[r2SCAN] alloy Cu₀.₇₅Ag₀.₂₅ with atoms randomly distributed on an fcc lattice: mean Bader charge of Ag = -0.12 e, mean Bader charge of Cu = 0.04 e